Calculated properties

* gaseous Ru(C4H6), name: (butadiene)ruthenium: B2GP-PLYP-D3(BJ)//ωB97X-D3(BJ) (remark: not checked against measurements) vertical ionization energy 6.50 eV, adiabatic ionization energy 6.43 eV, vertical electron affinity 0.31 eV, adiabatic electron affinity 0.35 eV, anion vertical detachment energy 0.32 eV
* gaseous Ge(NHMe)4, name: tetrakis(methylamino)germane: B2GP-PLYP-D3(BJ)//ωB97X-D3(BJ) (remark: not checked against measurements) vertical ionization energy 8.12 eV, adiabatic ionization energy 7.69 eV
* gaseous NH2F, name: fluoroamine: CCSD(T)//ωB97X-D3(BJ) vertical ionization energy 11.51 eV
* gaseous SbHCl, name: chlorohydridoantimony: B2GP-PLYP-D3(BJ)//ωB97X-D3(BJ) (remark: not checked against measurements) vertical ionization energy 8.47 eV, adiabatic ionization energy 8.43 eV, vertical electron affinity 1.43 eV, adiabatic electron affinity 1.58 eV, anion vertical detachment energy 1.63 eV
* gaseous GaH(NH2), name: amidohydridogallium: B2GP-PLYP-D3(BJ)//ωB97X-D3(BJ) (remark: not checked against measurements) vertical ionization energy 7.98 eV, adiabatic ionization energy 6.75 eV, vertical electron affinity 0.69 eV, adiabatic electron affinity 1.13 eV, anion vertical detachment energy 1.47 eV
* gaseous SiHBr, name: bromosilylene: CCSD(T)//ωB97X-D3(BJ) vertical ionization energy 9.37 eV, adiabatic ionization energy 9.03 eV
* gaseous IrH(CO)3, name: tricarbonylhydridoiridium: CCSD(T)//ωB97X-D3(BJ) (remark: not checked against measurements) vertical ionization energy 8.72 eV, adiabatic ionization energy 8.59 eV, vertical electron affinity 1.10 eV, adiabatic electron affinity 1.33 eV, anion vertical detachment energy 1.36 eV
* gaseous BEt2Cl, name: chlorodiethylborane: r2SCAN-D4//ωB97X-D3(BJ) (remark: this method's mean absolute error is over its lab check's limit) vertical ionization energy 9.72 eV
* gaseous isoprene, name: 2-methyl-1,3-butadiene: ωB97M-V//ωB97X-D3(BJ) vertical ionization energy 8.76 eV, adiabatic ionization energy 8.55 eV
* gaseous Rh(allyl)(CO), name: (allyl)(carbonyl)rhodium: CCSD(T)//ωB97X-D3(BJ) (remark: not checked against measurements) vertical ionization energy 7.69 eV, adiabatic ionization energy 7.50 eV, vertical electron affinity 0.69 eV, adiabatic electron affinity 0.94 eV, anion vertical detachment energy 1.13 eV
* gaseous HfH3(SH), name: trihydrido(sulfanyl)hafnium: r2SCAN-D4//ωB97X-D3(BJ) (remark: not checked against measurements) vertical ionization energy 10.03 eV, adiabatic ionization energy (the cation is rearranged) 8.67 eV, vertical electron affinity 0.50 eV, adiabatic electron affinity 0.84 eV, anion vertical detachment energy 1.21 eV
* gaseous SbO(OH), name: hydroxooxoantimony: PBE0-D3(BJ)//ωB97X-D3(BJ) (remark: not checked against measurements) vertical ionization energy 9.96 eV, adiabatic ionization energy 9.63 eV, vertical electron affinity 1.15 eV, adiabatic electron affinity 1.37 eV, anion vertical detachment energy 1.48 eV
* gaseous TiCl(NH2)3, name: triamidochlorotitanium: CCSD(T)//ωB97X-D3(BJ) (remark: not checked against measurements) vertical ionization energy 9.70 eV, adiabatic ionization energy 8.69 eV, vertical electron affinity -0.14 eV, adiabatic electron affinity 0.74 eV, anion vertical detachment energy 1.33 eV
* gaseous SnH3(NMe2), name: (dimethylamido)trihydridotin: r2SCAN-D4//ωB97X-D3(BJ) (remark: not checked against measurements) vertical ionization energy 7.86 eV, adiabatic ionization energy 7.25 eV
* gaseous Ge2, name: digermanium: B2GP-PLYP-D3(BJ)//ωB97X-D3(BJ) (remark: not checked against measurements) vertical ionization energy 7.55 eV, adiabatic ionization energy 7.53 eV, vertical electron affinity 1.96 eV, adiabatic electron affinity 1.95 eV, anion vertical detachment energy 2.04 eV
* gaseous WEtF5, name: ethylpentafluorotungsten: r2SCAN-D4//ωB97X-D3(BJ) (remark: not checked against measurements) vertical ionization energy 10.66 eV, adiabatic ionization energy 9.39 eV, vertical electron affinity 1.86 eV, adiabatic electron affinity 2.38 eV, anion vertical detachment energy 2.90 eV
* gaseous SnH2(C2H4), name: (ethylene)dihydridotin: CCSD(T)//ωB97X-D3(BJ) (remark: not checked against measurements) vertical ionization energy 8.22 eV, adiabatic ionization energy 7.78 eV, adiabatic electron affinity (the anion is in loosely held pieces) 0.80 eV, anion vertical detachment energy (the anion is in loosely held pieces) 1.26 eV
* gaseous Zr(OtBu), name: (tert-butoxo)zirconium: CCSD(T)//ωB97X-D3(BJ) (remark: not checked against measurements) vertical ionization energy 6.03 eV, adiabatic ionization energy 5.97 eV, vertical electron affinity 0.21 eV, adiabatic electron affinity 0.33 eV, anion vertical detachment energy 0.47 eV
* gaseous GaBr3(thf), name: tribromo(tetrahydrofuran)gallium: r2SCAN-D4//ωB97X-D3(BJ) (remark: not checked against measurements) vertical ionization energy 9.28 eV, adiabatic ionization energy 9.07 eV, adiabatic electron affinity (the anion is in loosely held pieces) 1.27 eV, anion vertical detachment energy (the anion is in loosely held pieces) 3.39 eV
* gaseous Mg(thd), name: (2,2,6,6-tetramethyl-3,5-heptanedionato)magnesium: r2SCAN-D4//ωB97X-D3(BJ) (remark: not checked against measurements) vertical ionization energy 6.26 eV, adiabatic ionization energy 5.93 eV, vertical electron affinity 0.38 eV, adiabatic electron affinity 0.53 eV, anion vertical detachment energy 0.72 eV
* gaseous Rh(CO)3, name: tricarbonylrhodium: PBE0-D3(BJ)//ωB97X-D3(BJ) (remark: not checked against measurements) vertical ionization energy 7.90 eV, adiabatic ionization energy 7.52 eV, vertical electron affinity 1.66 eV, adiabatic electron affinity 2.31 eV, anion vertical detachment energy 3.00 eV
* gaseous Sn(OH)(OiPr), name: hydroxo(isopropoxo)tin: r2SCAN-D4//ωB97X-D3(BJ) (remark: not checked against measurements) vertical ionization energy 9.06 eV, adiabatic ionization energy 8.61 eV, vertical electron affinity 0.48 eV, adiabatic electron affinity 0.71 eV, anion vertical detachment energy 1.07 eV
* gaseous C2F5CH2OH, name: 2,2,3,3,3-pentafluoro-1-propanol: ωB97M-V//ωB97X-D3(BJ) vertical ionization energy 11.54 eV, adiabatic ionization energy 10.82 eV
* gaseous SiCl2(NHtBu), name: (tert-butylamido)dichlorosilicon: ωB97M-V//ωB97X-D3(BJ) (remark: not checked against measurements) vertical ionization energy 7.86 eV, adiabatic ionization energy 6.53 eV, vertical electron affinity 1.23 eV, adiabatic electron affinity 2.34 eV, anion vertical detachment energy 3.25 eV
* gaseous C6F14, name: perfluorohexane: B2GP-PLYP-D3(BJ)//ωB97X-D3(BJ) vertical ionization energy 12.42 eV, adiabatic ionization energy 11.75 eV
* gaseous Ti(OMe)4(OH2), name: aquatetramethoxotitanium: r2SCAN-D4//ωB97X-D3(BJ) (remark: not checked against measurements) vertical ionization energy 8.60 eV, adiabatic ionization energy 8.11 eV, adiabatic electron affinity (the anion is in loosely held pieces) 0.22 eV, anion vertical detachment energy (the anion is in loosely held pieces) 1.13 eV
* gaseous GeCl3(OAc), name: (acetato)trichlorogermane: r2SCAN-D4//ωB97X-D3(BJ) (remark: not checked against measurements) vertical ionization energy 10.28 eV, adiabatic ionization energy 9.72 eV, vertical electron affinity 0.40 eV, adiabatic electron affinity 1.99 eV, anion vertical detachment energy 3.57 eV
* gaseous Te(OH)(OiPr), name: hydroxo(isopropoxo)tellurium: ωB97M-V//ωB97X-D3(BJ) (remark: not checked against measurements) vertical ionization energy 8.29 eV, adiabatic ionization energy 7.92 eV, adiabatic electron affinity 1.10 eV, anion vertical detachment energy 2.80 eV
* gaseous MnBr3, name: manganese tribromide: PBE0-D3(BJ)//ωB97X-D3(BJ) (remark: not checked against measurements) vertical ionization energy 10.09 eV, adiabatic ionization energy (the cation is rearranged) 9.48 eV, vertical electron affinity 3.97 eV, adiabatic electron affinity 4.54 eV, anion vertical detachment energy 4.81 eV
* gaseous SnF4(PMe3), name: tetrafluoro(trimethylphosphine)tin: B2GP-PLYP-D3(BJ)//ωB97X-D3(BJ) (remark: not checked against measurements) vertical ionization energy 10.53 eV, adiabatic ionization energy 8.97 eV, adiabatic electron affinity 1.23 eV, anion vertical detachment energy 2.69 eV
* gaseous IrBr2, name: iridium dibromide: B2GP-PLYP-D3(BJ)//ωB97X-D3(BJ) (remark: not checked against measurements) vertical ionization energy 9.51 eV, vertical electron affinity 3.05 eV, adiabatic electron affinity 3.16 eV, anion vertical detachment energy 3.29 eV
* gaseous ZnMe2(NMe3), name: dimethyl(trimethylamine)zinc: ωB97M-V//ωB97X-D3(BJ) (remark: not checked against measurements) vertical ionization energy 8.57 eV, adiabatic ionization energy 7.55 eV